Simulation summary

When intermetallic Hf8Ni6CuAu [Cm, no. 8] is calculated with r2SCAN, the E_f is -0.44 eV atom⁻¹.

When Na(Mo) in wolframite-type ZnMoO4 (substitution level 1/4) is calculated with PBEsol (remark: doubtful: the cell isn't fully relaxed), the total magnetic moment per cell is 5 Bohr magnetons and the largest local magnetic moment (spin contribution) is 0.850 Bohr magnetons.

When the (100) surface of Ca6AuAg [I4/mmm] (10.4 Å film) is calculated with r2SCAN, the electron work function is 2.83 eV.

We ran PBEsol on a neutral Ta-on-Nb antisite (site 4 of 5) in TaNb14Rh [P4/mmm] (32-atom cell) and found that its DOS near EF (about ±0.4 eV) is 1.119 states/eV per atom.

When a neutral Si vacancy (4-fold site) in YPtSi2 [P21/m] (32-atom cell, from the pure elements) is calculated with optB86b-vdW (remark: doubtful: it includes the strain energy of another functional's geometry), the E_form is 1.42 eV.

When the (11-20) surface plane of strontium copper selenide SrCu2Se2 [P-3m1, no. 164] (6.2 Å thin film) is calculated with rev-vdW-DF2, the VBM depth below vacuum is 3.86 eV.

When the (010) intermetallic Ta5Sn surface [Cmmm, no. 65] (20.5 Å thin film) is calculated with HSE06 (remark: doubtful: it includes the strain energy of another functional's geometry), the surface formation energy is 3.19 J/m^2.

We ran r2SCAN on the barium tantalum oxide BaTa2O6 [P-31m, no. 162] and found that its cell parameter a is 5.361 Å, its lattice parameter c is 5.675 Å, its theoretical density is 6.998 g/cm^3, its average distance from each atom to its closest neighbor is 2.074 Å and its shortest interatomic distance is 1.992 Å. In experiments on BaTa2O6 (hexagonal, P6/mmm), the density is 7.65 g/cm³ (experimental density).

When NaAgZnSnS4 [I-4] is calculated with MS-PBEl, the average electron effective mass is 0.23 mₑ.

We ran r2SCAN on the (100) intermetallic Ti8Ir2Ga surface [C2/m, no. 12] (11.3 Å thin film) and found that its electron work function is 3.95 eV.

When Bi(W) in niobium tungsten molybdenum sulfide NbW2MoS8 [Imm2, no. 44] (substitution level 1/4) is calculated with rev-vdW-DF2, the DOS near EF (about ±0.4 eV) is 0.407 states/eV per atom.

We ran PBEsol on Ti(V) in rubidium lithium vanadium sulfide Rb2LiVS4 [Fddd, no. 70] (substitution level 1/4) and found that its cell parameter a is 5.774 Å, its b-axis lattice constant is 12.95 Å, its lattice parameter c is 23.29 Å, its ⟨dNN⟩ (dopant site, 4-fold coordination) is 2.246 Å and its relative change in volume per atom is 0.625 %.

We ran HSE06 on neutral V(Ga) (site 2 of 4) in intermetallic Sr3Ga8 [P-1, no. 2] (calculated in a cell of 44 atoms) and found that its DOS near EF (about ±0.4 eV) is 0.338 states/eV per atom.

When a (010) thin film of intermetallic Nb3MoRu2 (~13 Å slab cut parallel to the {110} planes of the cubic parent structure) is calculated with HSE06, the electron work function is 4.53 eV.

We ran r2SCAN on intermetallic MnPd3Al4 [P4/mmm, no. 123] (remark: doubtful) and found that its E_f is -0.75 eV atom⁻¹.

When neutral B(i) in zirconium nitride Zr3N2 [R-3c, no. 167] (in the nitrogen-rich limit, using a cell of 30 atoms) is calculated with LDA (remark: doubtful: it includes the strain energy of another functional's geometry), the E_form is -0.76 eV.

We ran r2SCAN on Pt substituting for Ag in TiMo5IrAg [Pmm2] (1 in 4) and found that its substitution energy is -2.30 eV.

We ran r2SCAN on the (11-20) surface of MgYPt4Al2 [R-3m] (4.3 Å film) (remark: doubtful) and found that its DOS near EF (about ±0.2 eV) is 0.362 states/eV per atom.

When Ni4CuSe8 [F-43m] is calculated with LDA (remark: doubtful: it includes the strain energy of another functional's geometry), the E_f is -0.18 eV atom⁻¹.

When the (10-11) intermetallic PtAg2 surface [P-3m1, no. 164] (9.2 Å thin film) is calculated with r²SCAN+SOC, the electron work function is 4.59 eV.

We ran HISS on a (100) thin film of CuGa2AsTe2 (approximately 10 Å thick, indexed in the ordered unit cell, with P on the outermost As sites) and found that its computed bandgap is 0.59 eV.

When the (11-20) surface plane of scandium indium tin carbide Sc4InSnC2 [P-6m2, no. 187] (8.3 Å thin film) is calculated with HSE06, the computed bandgap is 0.00 eV.

When Ge(Cu) in titanium copper oxide Ti4Cu2O [Fd-3m, no. 227] (substitution level 1/8) is calculated with LDA (remark: doubtful: it includes the strain energy of another functional's geometry), the substitution energy is -1.23 eV.

When the (110) intermetallic Sc8FeCu2 surface [C2/m, no. 12] (13.4 Å thin film) is calculated with r2SCAN, the average distance from each atom to its closest neighbor is 2.570 Å, the separation of the film's two opposite outermost atomic planes is 12.86 Å and the shortest interatomic distance is 2.413 Å.